First-principles data

surface reaction MoOI3_ads → MoOI2_ads + I_ads on single-crystal Mo(321) by r2SCAN+rVV10//rev-vdW-DF2 (remark: this method puts whole depositions too far uphill; a pose with a barely broken bond is lower; a bond is so stretched that an adsorbate may be little more than its pieces) -> reaction energy with each species adsorbed separately -1.02 eV
P-doped silica glass (PSG, atomic P/Si = 1/8, Si32P4O74 supercell), reaction Si-O + H2O → Si-OH + H-O of one molecule with one Si-O bond, mean over 3 typical bonds by rev-vdW-DF2 on r2SCAN+rVV10 geometries (remark: the same calculation in r2SCAN+rVV10 missed its lab check on reaction energies; the glass is a bond-switching model; at some sites it includes a lasting rearrangement of the glass) -> ΔE_rxn (vs. free molecule + empty glass, negative = favourable) 0.36 eV
surface reaction CHCHCCH* + O* ⟶ CHCCHC* + OH* on the Ru(10-11) slab by r2SCAN+rVV10//rev-vdW-DF2 (remark: not checked against measurements) -> reaction energy with each species adsorbed separately 0.22 eV
reaction Ti(CH3CH(CH3)O)4(NH)* → Ti(CH3CH(CH3)OH)(CH3CH(CH3)O)3N* on N/Ti-terminated TiN(100) by optB88-vdW//rev-vdW-DF2 (remark: this method puts whole depositions too far uphill) -> reaction energy with each species adsorbed separately 1.17 eV
the reaction MoO2(HCl)(NH2)Cl* → MoO2(NH2)Cl* + HCl* on Mo/N-terminated β-Mo2N(001) by RPBE//rev-vdW-DF2 (remark: this method puts whole depositions too far uphill) -> reaction energy with each species adsorbed separately 0.03 eV
H loss from cyclo[C(CH3)(NCH3)N(CH3)SiH]* to the surface, giving cyclo[C(CH3)(NCH3)N(CH3)Si]* + H*, on Ir(111) by rev-vdW-DF2 (remark: not checked against measurements; a bond is so stretched that an adsorbate may be little more than its pieces) -> reaction energy with each species adsorbed separately -0.71 eV
amorphous Al2O3 with 7.2×10¹⁴ OH/cm², reaction [C5H7O2]* + Ru(tmm)(CO)3 → [C5H7O2]Ru(tmm)(CO)2* + CO (Ru(tmm)(CO)3 = tricarbonyl(trimethylenemethane)ruthenium) at a full inhibitor layer of acetylacetone (enol) (bound by Hacac + OH* → C5H7O2* + H2O; 3.6 per nm²), less one molecule per cell,, 1.11 nm² cell by r2SCAN+rVV10 (remark: not checked against measurements; one patch of a glass that a learned potential made; the slab has a lower form) -> energy of the adsorbed products relative to the separated reactants 0.86 eV, energy of the separated products relative to the separated reactants 0.99 eV
amorphous SiO2 with one OH group to six Si (modelled as Si36O75H6), reaction Si-O + HCl → Si-Cl + H-O of one molecule with one Si-O bond, at one 1.64 Å bond picked as typical, with the attacked Si bonded to 4 O, and the leaving O to 2 Si at an angle of 132° to the bond by r2SCAN on r2SCAN+rVV10 geometries (remark: the same calculation in r2SCAN+rVV10 missed its lab check on reaction energies; the glass is a bond-switching model; includes a lasting rearrangement of the glass) -> ΔE_rxn (vs. free molecule + empty glass, negative = favourable) 0.81 eV